[MACE-MPA-0 (machine-learned potential)] CaPbZrTiO6 (Pmm2, #25) (remark: doubtful: it relaxed to a cell whose proportions differ from the given one's by over 8%): ΔH_f = -2.90 eV/atom
[WC] silver metaphosphate (AgPO3) (R3m, #160): ΔH_f = -1.19 eV/atom
[PBEsol] BiFeSe3 (R3m, #160): ΔH_f = -0.05 eV/atom
[LDA] PtCoNiSi6 (Imm2, #44): ΔH_f = -0.54 eV/atom
[MACE-MPA-0 (machine-learned potential)] titanium dioxide (TiO2) (P3_221, #154): ΔH_f = -3.18 eV/atom [observed: TiO2 (phase not stated): formation enthalpy -944 kJ/mol, or -3.261 eV/atom (298 K)]
[revPBE] Au2Ni3Sn2 (C2/m, #12) (remark: doubtful: it includes the strain energy of another functional's geometry): ΔH_f = 0.11 eV/atom
[MACE-MPA-0 (machine-learned potential)] BaPb2Ti3O9 (Cmmm): ΔH_f = -2.70 eV/atom
[SCAN] Cr3WSb4 (P2/m, #10) (remark: doubtful: it includes the strain energy of another functional's geometry): ΔH_f = 0.11 eV/atom
[PBE+U] Gd3Au4Zn7 (Immm, #71): ΔH_f = -0.50 eV/atom
[SCAN] CsLiMoS4 (F-43m, #216) (remark: doubtful: it includes the strain energy of another functional's geometry): ΔH_f = -0.94 eV/atom
[r2SCAN] SnPbCl4 (P2/m, #10) (remark: doubtful: it includes the strain energy of another functional's geometry): ΔH_f = -1.19 eV/atom
[PBE+U] EuEr2S4 (Pnma, #62): ΔH_f = -2.41 eV/atom